yttrium indium oxide (11-20) with a tantalum triselenide (10-1) overlayer was studied in r2SCAN+rVV10, where its shortest distance across equals 2.83 Å and its interface dipole equals -0.06 eV. Within r2SCAN+rVV10, indium germanate (010) with a Sb2Te (0001) overlayer is found to have a shortest distance across of 2.16 Å and an interface dipole of -0.81 eV. Within r2SCAN+rVV10, BaHfN2 (001) with a CaAg (001) overlayer is found to have a shortest distance across of 2.38 Å and an interface dipole of 2.11 eV. scandium borate (10-14) with a diyttrium carbide (10-14) overlayer was studied in r2SCAN+rVV10, where its shortest distance across equals 2.23 Å and its interface dipole equals -0.37 eV. Within r2SCAN+rVV10, aluminum antimonide (110) with a tantalum (110) overlayer is found to have a shortest distance across of 2.67 Å and an interface dipole of 0.58 eV. Within r2SCAN+rVV10, scandium nitride (100) with a silicon ditelluride (0001) overlayer is found to have a shortest distance across of 3.18 Å and an interface dipole of 0.89 eV. strontium orthotitanate (001) with a titanium nitride (100) overlayer was studied in r2SCAN+rVV10, where its shortest distance across equals 1.91 Å and its interface dipole equals 1.36 eV. Fm-3m Pd(110) on Pnma YF3(010) was studied in r2SCAN+rVV10, where its shortest distance across equals 2.28 Å and its interface dipole equals 0.41 eV.